formula, space group, system, method, PBEsol rms displacement of H along one axis at 298 K [Å]
TiTaH₄, P4/mmm, element: H, "PBEsol, harmonic", 0.128